Calculated properties

1. Os2Au5Si [Pbam]: PBEsol mean density of states in a window of roughly ±0.4 eV centred on EF 0.597 states/eV per atom
2. LaYMn2Al6 [Fm-3m]: mBEEF mean atomic volume 19 Å3/atom
3. Zn4Cu3 [I4/mmm], +1.5% uniaxial strain along [110]: r2SCAN a-axis length 3.001 angstrom, c 19.91 angstrom, crystallographic density Dx 8.375 g cm⁻³, mean distance to the closest neighbouring atom 2.512 angstrom, distance from copper to the closest atom in its first coordination shell 2.500 angstrom, longest center-to-vertex distance in the Cu coordination polyhedron 3.001 angstrom
4. Al5InP2As4 [P3m1], +1% uniaxial strain along [1-100]: HSE06 electron effective mass 0.33 m_e